Y2BiO2 (I4/mmm): theory against experiment

Lattice constant a: expt.: 3.872 Å (ThCr2Si2 type, polycrystal, nominal O content x = 1.4, reductive, powder XRD Rietveld); 3.873 Å (powder); 3.873 Å (ThCr2Si2 type, polycrystal, as-synthesized sample A, powder XRD Rietveld) | calculated: DFT (PBE) 3.888 Å; r2SCAN meta-GGA 3.869 Å; DFT (PBEsol) 3.836 Å